Computed values

MnCu4Se4 (0 0 1) [I-42m], 16.7 Å slab by DFT-PBEsol -> work function Φ 4.4 eV